DFT results

Calculations on a (10-11)-oriented surface of Ag (No. 166) (4.9-Å-thick slab) with r2SCAN meta-GGA yield a mean distance to the nearest neighbour of 2.824 Å, a distance between the film's outermost nuclei of 3.145 Å and a shortest distance between two atoms of 2.822 Å.

With DFT-LDA, we obtain for a (100)-oriented surface of Al2NiTa (No. 119) (3.8-Å-thick slab) a mean distance to the nearest neighbour of 2.490 Å, a distance between the film's outermost nuclei of 2.798 Å and a shortest distance between two atoms of 2.457 Å.

With DFT (PBE), we obtain for a (11-20)-oriented surface of TiCaO2Te (No. 156) (5.5-Å-thick slab) a mean distance to the nearest neighbour of 2.118 Å, a distance between the film's outermost nuclei of 4.637 Å and a shortest distance between two atoms of 1.771 Å.

Calculations on a (001)-oriented surface of CuAl2 (No. 12) (13.5-Å-thick slab) with DFT (PBE) yield a mean distance to the nearest neighbour of 2.620 Å, a distance between the film's outermost nuclei of 11.41 Å and a shortest distance between two atoms of 2.579 Å.

Calculations on a (010)-oriented surface of Ge2N2O (No. 36) (8.7-Å-thick slab) with DFT (PBEsol) yield a mean distance to the nearest neighbour of 1.787 Å, a distance between the film's outermost nuclei of 7.293 Å and a shortest distance between two atoms of 1.740 Å.

Calculations on a (001) slab of Al2Cu2Pt (approximately 13 Å in thickness, {110}-oriented in the parent tetragonal frame, cobalt in place of the outermost copper) with DFT (PBE) yield a mean distance to the nearest neighbour of 2.487 Å, a height between the outermost atoms of 11.71 Å and a distance from a replaced site to the nearest atom of the rest of the film of 2.359 Å.

Calculations on the (11-20) surface of CdHgS2 (R3m) (4.1 Å film) with DFT (PBEsol) yield a mean distance to the nearest neighbour of 2.449 Å, a distance between the film's outermost nuclei of 2.477 Å and a shortest distance between two atoms of 2.445 Å.

With DFT (PBE), we obtain for a (100)-oriented surface of CuAuHf4 (No. 12) (22.9-Å-thick slab) a mean distance to the nearest neighbour of 2.870 Å, a distance between the film's outermost nuclei of 20.71 Å and a shortest distance between two atoms of 2.767 Å.

With DFT (PBEsol), we obtain for a (010)-oriented surface of InBiS3 (No. 11) (5.8-Å-thick slab) a mean distance to the nearest neighbour of 2.465 Å, a distance between the film's outermost nuclei of 4.062 Å and a shortest distance between two atoms of 2.340 Å.

With r2SCAN meta-GGA, we obtain for a (100)-oriented surface of ordered Cd0.2Hg0.8S (No. 44) (4.2-Å-thick slab) a mean distance to the nearest neighbour of 2.472 Å, a distance between the film's outermost nuclei of 2.481 Å and a shortest distance between two atoms of 2.471 Å.

Calculations on a (010)-oriented surface of NiPdSi2 (No. 26) (11.9-Å-thick slab) with DFT (PBE) yield a mean distance to the nearest neighbour of 2.350 Å, a distance between the film's outermost nuclei of 10.69 Å and a shortest distance between two atoms of 2.305 Å.

With r2SCAN meta-GGA, we obtain for a (001)-oriented surface of ReSTe (No. 216) (15.0-Å-thick slab) a mean distance to the nearest neighbour of 2.475 Å, a distance between the film's outermost nuclei of 13.36 Å and a shortest distance between two atoms of 2.272 Å.